Computed values

PBEsol gives Mg1 Na2 S1 Se1 (I2_12_12_1, #24) a mean separation ⟨d⟩ between sulfur and its 6 closest neighbors of 2.676 angstrom.